DFT-PBEsol gives Zr₂Co₂Ag (Immm) a density of states within about 0.2 eV of the Fermi level of 0.914 states/eV per atom. rev-vdW-DF2 predicts that C₁₀H₈Br₂Cl₂As₂Pt (P1̄) has an electron effective mass of 0.79 electron masses. MS-PBEl predicts that Si₃O₄ (Pbam) has a volume of 10 Å³ per atom. vdW-DF-cx predicts that PdCoO₂ delafossite (shear strain of +1.2% between the [11̄00] and [0001] directions) has a density of states within about 0.2 eV of the Fermi level of 0.213 states/eV per atom and a mean Fermi velocity of 4.110 10⁵ m/s. DFT-PBEsol gives HgMgTe2 (P3m1) a median energy of the optical transitions of 3.117 eV. MS0 predicts that Mg₂HfPb (P4/mmm) (shear strain of +6.75% between the [100] and [001] directions) has a density of states within about 0.2 eV of the Fermi level of 0.460 states/eV per atom, a mean Fermi velocity of 5.933 10⁵ m/s, an energy relative to the unstrained cell of 15.01 meV/atom and a shear stress of 3.317 GPa. hybrid DFT (HSE06) gives V₂InN (P6₃/mmc) a density of states within about 0.2 eV of the Fermi level of 0.520 states/eV per atom. hybrid DFT (HSE06) predicts that Pd₅Cu₄ (I4/mmm) (biaxially strained by +1% in the (100) plane) has a volume of 14 Å³ per atom. DFT-PBEsol gives MgZnW₂O₈ (P2) a lattice constant a of 4.683 Å, a lattice constant b of 5.698 Å, a lattice constant c of 4.930 Å, a density of 7.389 g/cm³, a mean distance to the nearest neighbour of 1.881 Å and a β of the conventional cell of 90.50 °. HISS predicts that orthorhombic Ti₃Sn (at 4 gigapascals) has a computed band gap of 0.0 eV. DFT-PBEsol predicts that Sn₅STe₄ (C2/m) has a computed band gap of 0.0 eV. r2SCAN+D3(BJ) gives C₂Cl₃N (P2₁/c) (at 1.5 gigapascals) a volume of 19 Å³ per atom. DFT (r2SCAN) predicts that Zr₆RuC (P1̄) (constrained to the Zr₆RuO lattice) has a computed band gap of 0.0 eV. DFT-PBEsol predicts that BeCdSiO₄ (I4̄) (constrained to the BeCdGeO₄ lattice) (remark: doubtful) has a hole mass (harmonic mean over directions) of 1.984 m_e. PBEsol+D3(BJ) gives BaBiSbO₆ (P312) an electron effective mass of 0.46 electron masses. DFT (LDA) predicts that PtNiAl₂ (Fm3̄m) has a formation energy of -0.8 eV per atom. BEEF-vdW predicts that Ti₂Al₃Ir₃ (R3̄m) has a formation energy of -0.7 eV per atom. PET-MAD-S 1.6 (machine-learned potential) predicts that Sc₅SbTe₄ (Immm) has a lowest optical phonon at the zone centre (negative if imaginary) of -43.39 cm⁻¹. hybrid DFT (HSE06) predicts that Pd5PtC2 (C2) has a computed band gap of 0.0 eV. DFT (LDA) predicts that Ni₂AuAl₄ (R3̄m) (constrained to the Ni₂CuAl₄ lattice) has a density of states within about 0.2 eV of the Fermi level of 0.447 states/eV per atom. DFT-PBEsol gives Mn2Au4Pd3 (C2/m) (remark: not the ground state) a formation energy of -0.1 eV per atom. DFT-PBEsol predicts that Al2CS (R-3m) has a density of states within about 0.2 eV of the Fermi level of 0.050 states/eV per atom. mBEEF predicts that HfFeMg₄ (F4̄3m) (remark: not the ground state) has a magnetic moment of 0.1 μB per atom. SevenNet-l3i5 (machine-learned potential) predicts that V₅W₃ (P4/mmm) has a bulk modulus of 236 GPa.